compound; space group; system; theory; remark; formation enthalpy [eV per atom]
Ti2C; P-3m1; -; PBEsol+D3(BJ)-ATM; -; -0.67
NbWFe2Co8; P-4m2; 2 + 2 superlattice; PET-OMat-S (machine-learned potential); -; 0.01
Cs₅KSbAs; P3m1, trigonal; periodic 2/2 multilayer; PET-OMat-S (machine-learned potential); -; -0.33
Y₂Pt₂NiPdIn₂; P3m1, trigonal; periodic 2/2 multilayer; MACE-MPA-0 (machine-learned potential); -; -0.80
LiCaCl₃ (lithium calcium chloride); R3c, rhombohedral; -; MACE-MPA-0 (machine-learned potential); -; -2.27
Mn₂Fe₄SiGe; P4/mmm, tetragonal; periodic 1/1 multilayer; PET-OMat-S (machine-learned potential); -; -0.20
TaMo₃ intermetallic; P4/mmm, tetragonal; -; DFT (r2SCAN); -; -0.12
CaYPd4Si2P2; P4mm; 1 + 1 superlattice; hybrid DFT (HSE06); doubtful: it includes the strain energy of another functional's geometry; -1.05